First-principles data

Q: What does SCAN give for Cr4CN3 in Pm-3m (remark: not the ground state)?
A: The density of electronic states g(E) within roughly 0.2 eV on either side of the Fermi level is 0.401 states/eV per atom, the spin polarization near the Fermi level is 77.82 % and the highest spin moment of any atom is 2.779 μ_B.

Q: What does mBJ give for LaBiGa₂O₆ in P4/mmm (6 GPa) (remark: doubtful)?
A: The electron effective mass m* is 0.81 m0.